{"formula": "Si4C3Ge", "sg": "Cm", "xc": "LDA", "remark": "doubtful: it includes the strain energy of another functional's geometry", "formation energy [eV per atom]": 0.5}
{"formula": "rhombohedral AsSbSeTe2", "sg": "R3m, rhombohedral", "xc": "PBE+D3(BJ)", "formation energy [eV per atom]": -0.1}